* BeMgCd2Te2Se2 in Cmm2, No. 35: r2SCAN+D3(BJ) ΔEf -0.74 eV atom⁻¹